First-principles data

r2SCAN+rVV10 gives Heusler ZnNi2Ge a formation energy of -0.23 eV per atom.

r2SCAN meta-GGA gives CoMnP2 (Pmc21, #26) a formation energy of -0.53 eV per atom.